Q: What does RPBE//r2SCAN+rVV10 give for the etch reaction 1/2 In2O3(s) + 3 HCl(g) + 2 CO(g) → InCl3(CO)2(g) + 1.5 H2O(g) of bulk In2O3 in Ia-3 (remark: only r2SCAN+rVV10 has a lab check's verdict)?
A: The energy of the overall reaction per atom removed is -1.47 eV.